With r2SCAN on HSE06 geometries, we obtain for the W(Hf)–N(O) pair in HZO (HfZrO₄) (Pc, no. 7) (polar orthorhombic phase, Hf and Zr in alternate (001) planes, charge -1, spin 1, on the O site with 2 Hf and 2 Zr at a mean 2.19 Å, about C1 symmetry, nucleus: Zr with 6 O at 2.11 to 2.33 Å and 1 N at 2.18 Å, 3.35 Å from the atom with the most spin) (remark: not checked against measurements) a C_Q(⁹¹Zr) of 28.8 MHz. Calculations on the V(O)–Ca(Zr) pair in m-zirconia (charge -1, spin 1/2, on the O site with 3 Zr at a mean 2.09 Å, about C1 symmetry, nucleus: Zr with 7 O at 2.06 to 2.27 Å, 3.4 Å from the atom with the most spin) with DD-PBE0 on HSE06 geometries (remark: not checked against measurements) yield a C_Q(⁹¹Zr) of -26.5 MHz.